Simulation summary

Calculations on an In atom (bonded to 6 O; 3.31 Å from the defect) at an O vacancy (charge +2; the missing O was bonded to 4 In; nearest metals In at 2.4 Å, In at 2.4 Å, In at 2.5 Å, In at 2.7 Å and Zn at 3.0 Å) in amorphous oxide of In and Zn in the atomic ratio 1:2 with HSE06 on r²SCAN geometries (remark: such values missed their lab check, which had only other elements; a learned potential made the glass; the structure isn't a minimum in HSE06) yield a quadrupole coupling C_Q of ¹¹⁵In of 168 MHz.
With HSE06 on r²SCAN geometries, we obtain for an In atom (bonded to 5 O; 3.26 Å from the defect) at interstitial H (charge -1; as a hydroxyl; nearest metals Ga at 2.5 Å, In at 2.6 Å, In at 2.9 Å, Ga at 2.9 Å and In at 3.0 Å) in a-InGaZnO4 at a low density of 5.24 g/cm³ (remark: such values missed their lab check, which had only other elements; a learned potential made the glass; metals trap two of the electrons, and in HSE06 such forms are almost never as stable as charge +1; includes a lasting rearrangement of the glass) a quadrupole coupling C_Q of ¹¹⁵In of 149 MHz.